## Mn6Ti2N7 [P4/mmm]
r2SCAN results
volume: 9.7 Å³ per atom

## ScTaC2 [R-3m]
r2SCAN results
volume: 11.7 Å³ per atom